At the PBE level, Bi_Nb in hexagonal NbMoN2 (space group P63/mmc, hexagonal) (1 in 8) shows an electronic density of states near the Fermi level (within about 0.4 eV) of 0.324 states/eV per atom. At the MACE-MPA-0 (machine-learned potential) level, Cd2Hg2MgZnTe6 (space group C2) shows a bulk modulus K of 36 GPa. According to r²SCAN+rVV10, In_Si (site 2 of 2) in orthorhombic PtNiSi2 (space group Pmn21, orthorhombic) (25% In) has an electronic density of states near the Fermi level (within about 0.4 eV) of 0.351 states/eV per atom. At the HSE06@PBE level, monoclinic diarsenic tritelluride (1 0 0) (13.9 Å film) shows a theoretical band gap of 0.88 eV. Experiment gives bulk As2Te3 (monoclinic, C2/m) a band gap of 1.0 eV (0 K). At the r²SCAN+rVV10 level, rutile-type iridium(IV) oxide (under +0.75% of biaxial strain in the (001) plane) shows an electronic density of states near the Fermi level (within about 0.4 eV) of 0.474 states/eV per atom. At the PBEsol level, Pb_In (site 2 of 2) in tetragonal In3GaN4 (space group P-42m, tetragonal) (under +0.75% of biaxial strain in the (001) plane, 8.33% Pb) shows a theoretical widest DOS gap near the Fermi level EF of 0.393 eV and a theoretical HOMO-LUMO gap of 0.000 eV. At the LDA level, CaMgRh4O8 (space group F-43m) shows a reciprocal of the direction-averaged inverse hole effective mass of 3.021 m_0. At the MACE-MPA-0 (machine-learned potential) level, PtNiGa2 (space group P4/mmm) (remark: doubtful: it relaxed to a cell whose proportions differ from the given one's by over 8%) shows a volume of 13.9 Å^3/atom. At the LDA level, cubic MgZnSc4Se8 (space group F-43m, cubic) (remark: doubtful: it includes the strain energy of another functional's geometry) shows a ΔH_mix relative to MgSc2Se4 (I41/amd) and ZnSc2Se4 (I41/amd) of 4.192 meV atom⁻¹. At the HSE06@PBE level, ZnSiO3 (space group C2/m) shows a theoretical band gap of 4.82 eV. According to PET-MAD-S 1.6 (machine-learned potential), FeB-type lanthanum monosilicide (0 1 0) (space group Pnma, orthorhombic) (4.0 Å film) has a surface energy γ of 0.99 J/m2. According to r2SCAN, chromium gallium carbide MAX phase (10-10) (9.8 Å film) (remark: doubtful) has a work function φ of 4.21 eV. At the PBE+D3(BJ) level, the (010) surface of Al3BP4 (space group Cm) (5.6 Å film) (remark: doubtful: it includes the strain energy of another functional's geometry) shows a surface energy γ of 1.07 J/m2. At the SCAN level, a (11-20)-oriented film of InN (indium mononitride) (about 7 Å thick, with Ga for the outermost In) shows an electron affinity (EA) of 4.91 eV. According to PW91, the (100) surface of IrCo2 (space group Immm) (5.1 Å film) (remark: doubtful) has an electronic density of states near the Fermi level (within about 0.2 eV) of 2.371 states/eV per atom. At the HSE06@PBE level, the (11-20) facet of rhombohedral BaCO3 (barium carbonate) (space group R3m, rhombohedral) (10.8 Å film) shows a theoretical minimum direct band gap of 5.635 eV. According to LDA, tetragonal WGeSi (1 1 0) (space group I4mm, tetragonal) (4.6 Å film) has a work function φ of 4.73 eV. At the HSE06@PBE level, rocksalt common salt (1 1 0) (space group Fm-3m, cubic) (15.8 Å film) shows an IP of 7.28 eV. Experiment gives NaCl (Fm-3m) an ionisation energy of 8.54 eV (photoelectric threshold). At the PET-OMAD-S (machine-learned potential) level, tetragonal RuCuAl4 (space group P4/mmm, tetragonal) (remark: without LO-TO splitting) shows a highest phonon wavenumber at q = 0 (without LO–TO splitting) of 315 1/cm. At the PBEsol level, trigonal Sc5AlN6 (space group P31m, trigonal) shows a volume of 12.7 Å^3/atom. According to PBEsol, trigonal Mg3Zn2CdS3Se3 (space group P31m, trigonal) has a ρ_calc of 3.838 g/cc, an average nearest-neighbor distance ⟨dNN⟩ of 2.411 Å, an a-axis lattice constant of 7.033 Å, a cell length c of 6.556 Å, a mean Cd–neighbor distance (4 nearest neighbors) of 2.606 Å and a mean Zn–neighbor distance (4 nearest neighbors) of 2.410 Å. At the LDA level, a neutral N vacancy in WN (space group P3m1) (36-atom cell) shows an electronic density of states near the Fermi level (within about 0.4 eV) of 0.655 states/eV per atom. According to r2SCAN, hexagonal TaNbP2 (11-20) (space group P-6m2, hexagonal) (8.3 Å film) has a work function φ of 4.12 eV. According to PET-OMAD-S (machine-learned potential), B_C (next to 6 Nb) in trigonal TiNb3Al2C2 (space group P3m1, trigonal) (1 in 8) has a substitution energy E_sub of 0.42 eV.